Calculated properties

crystal	symmetry	system	theory	remark	result
orthorhombic iridium silicide IrSi	Pnma	Ca diffusing by the vacancy mechanism, substitutional on the Si site, paired with a Si vacancy, b < a < c setting	PBEsol on r2SCAN geometries	the same calculation in r2SCAN missed its lab check; the whole cell distorts, so it may depend on the cell's size; may not be converged with the cell's size; an upper bound	activation energy of diffusion at a fixed vacancy concentration 0.55 eV
amorphous InGaZnO_x (In/Ga/Zn molar ratio 2/1/1)	-	Ga atom (with a share of the trapped electrons; neighbours O at 1.88, 2.01, 2.02 and 2.04 Å; nearest metal Ga at 2.64 Å; 1.94 Å from the defect) at an O vacancy with one H 2.1 Å away (charge -1; as H on metal; the missing O was bonded to 2 Ga and 1 Zn; the metals nearest to the vacant site are Ga at 1.6 Å, Zn at 1.9 Å, Ga at 1.9 Å, Ga at 2.7 Å and Zn at 3.4 Å)	LAK ΔSCF on r2SCAN geometries	not checked against measurements; a learned potential made the glass; it may ionize in a larger cell; metals trap two of the electrons, and in HSE06 such forms are almost never as stable as charge +1; without the cell's charged background, about 0.2 eV higher per unit of positive charge	core-level Ga 2p binding-energy shift (relative to its element's mean in the defect-free film) -0.26 eV
the reaction N2H4* → 2 NH2* on Ru(0001) precovered with 2.9 tmm per nm²	-	1.02 nm² cell, tmm: trimethylenemethane	RPBE//rev-vdW-DF2	not checked against measurements	reaction energy (each species adsorbed separately) -1.57 eV
amorphous SiO₂ with a surface OH density of 4.1 nm⁻²	-	band of the C-C stretch of CH3 bonded to C (mixed with the N-C stretch of CH2 bonded to C and N; the lower in wavenumber of 2 such; one mode per cell) at the reacting site before the step (O)2Hf(NEtMe)2* + H2O → (O)2Hf(NEtMe)(OH)* + HNEtMe (earlier: Hf(NEtMe)4 binds at O-H and loses NEtMe as HNEtMe, then the grafted group loses NEtMe as HNEtMe to another O-H), 1.5 nm² per periodic cell	rev-vdW-DF2	one small patch, and a learned potential made the glass	mean length of the stretching bonds 1.530 Å
CH3C(O)CHC(CH2)O adsorbed on Ir(100)	-	-	RPBE//rev-vdW-DF2	the same calculation in rev-vdW-DF2 missed its lab check	formation energy (against CH4(g), H2O(g) and H2(g)) 6.43 eV
a-GaZnO (Ga:Zn = 5:1)	-	O atom (bonded to 2 Ga and 1 Zn at 1.81 to 2.01 Å), defect-free, melt-quenched sample 5	HSE06 on r2SCAN geometries	such values missed their lab check; a learned potential made the glass	quadrupole coupling C_Q of ¹⁷O 5.41 MHz
clean InP(001)-(2×4) in the mixed-dimer model	-	reaction CCl4(g) → CCl3* + Cl* (dissociative adsorption; CCl3 goes to the P atom and Cl to the In atom) at the two atoms of one dimer (bare In and bare P), in-plane supercell area 2.77 nm²	transition-state theory on r2SCAN+rVV10	this method missed its lab check on barriers	log10 of the rate of crossing the barrier in s⁻¹ (from the gas at 1 Torr, per free site, 400 °C) 2.8; log10 of the rate of crossing the barrier in s⁻¹ (from the gas at 1 Torr, per free site, 550 °C) 2.8; log10 of the rate of crossing the barrier in s⁻¹ (from the gas at 1 Torr, per free site, 700 °C) 2.9; log10 of the rate constant of crossing the barrier in s⁻¹ (from the adsorbed state, 400 °C) 10.4; log10 of the rate constant of crossing the barrier in s⁻¹ (from the adsorbed state, 550 °C) 10.9; log10 of the rate constant of crossing the barrier in s⁻¹ (from the adsorbed state, 700 °C) 11.2
Sb substituting for Si at the coincidence interface of tetragonal MoSi2(110) with N-terminated WC-type TaN(0001)	-	one solute atom per 0.71 nm², matched at 4:9 surface cells, rotated by 0.1°, TaN strained by 2.8% and 2.5%	RPBE	not checked against measurements; an idealized interface, with no sites tried inside the TaN; the solute relaxes over 1 Å off that site	segregation energy from a substitutional site in bulk MoSi2 (negative if bound) (most stable site) -1.37 eV